First-principles data

## Co$_{3}$Cr$_{4}$(PO$_{4}$)$_{6}$ (space group P$\bar{1}$)
r2SCAN+U results
largest atom-resolved magnetic moment: 2.62 μ_B
saturation magnetization: 0.00 T
energy by which FM order is favored over the best competing order: -7 meV per magnetic atom